When Mg on B's site in h-BN in P63/mmc (at the measured lattice, charge +1, spin 1, about C3v symmetry, nucleus: B with 3 N at 1.44 Å, 3.75 Å from the atom with the most spin, mean of 6 alike) is calculated with HSE06 hybrid DFT (remark: in a test radical the isotropic part was over 25% off the all-electron value), the isotropic ¹¹B hyperfine coupling constant is 1.42 MHz and the b(¹¹B) (A∥ = a + 2b) is 0.48 MHz.